Calculated properties

At the HSE06-D3(BJ)//r²SCAN+rVV10 level, the etch step (*O)2SiF2 + HF(g) → (*O)SiF3 + *OH (HF breaking the Si-O back bond; once the site has reacted with 1 HF) on α-cristobalite SiO₂(101) with 4.9 single Si-OH groups per nm² (1.63 nm² supercell) (remark: not checked against measurements) shows an adsorption energy before reaction (negative if bound) of -0.62 eV, a reaction energy (from the separated reactants to the product) of -0.19 eV and a reaction energy (from the separated reactants to the product, at the best site found) of -0.39 eV.

At the HSE06-D3(BJ)//r²SCAN+rVV10 with a ωB97M-V cluster correction level, the reaction AsH3(g) + H* → AsH2* + H2(g) (exchange with a surface group; the two bonds swap partners) at a surface Si atom on Si(111) with hydrogen termination (cell area 1.15 nm²) (remark: not checked against measurements) shows an adsorption energy before reaction (negative if bound) of -0.20 eV, a reaction energy (from the separated reactants to the separated products) of -0.44 eV, a reaction energy (from the separated reactants to the adsorbed products, before desorption) of -0.50 eV and a desorption energy of the gaseous product of 0.05 eV.